We ran DFT (r2SCAN) on the (0001) surface of rhombohedral LuOF (lutetium oxyfluoride) in R-3m (12.4-Å-thick slab) and found that its average nearest-neighbor distance is 2.261 Å, its slab thickness between the outermost nuclei is 10.72 Å and its closest atom–atom distance is 2.222 Å.

We ran DFT (PBEsol) on the (10-10) surface of α-quartz silica (11.4-Å-thick slab) (remark: doubtful: the cell's symmetry or starting geometry may have kept it from a lower structure) and found that its average nearest-neighbor distance is 1.587 Å, its slab thickness between the outermost nuclei is 10.34 Å and its closest atom–atom distance is 1.537 Å.

When a 2D sheet of rhombohedral CaSiTe3 in R3m (1-layer-thick film) is calculated with rev-vdW-DF2, the average nearest-neighbor distance is 2.907 Å, the out-of-plane distance between the outermost atoms is 7.610 Å and the lattice constant a is 3.947 Å.

We ran DFT (PBEsol) on the (111) surface of cubic Co3Al in Pm-3m (8.1-Å-thick slab) and found that its average nearest-neighbor distance is 2.415 Å, its slab thickness between the outermost nuclei is 6.541 Å and its closest atom–atom distance is 2.388 Å.